Crystal; Space group; Theory; E_f [eV atom⁻¹]
zirconium titanium oxide ZrTi2O; Cmmm; DFT-r2SCAN; -1.56
calcium tin antimonide CaSn2Sb2; R-3m; r²SCAN+rVV10; -0.46
BaTh3As4; R-3m; r²SCAN+rVV10; -1.59
SrGaP; Cmcm; DFT-r2SCAN; -0.90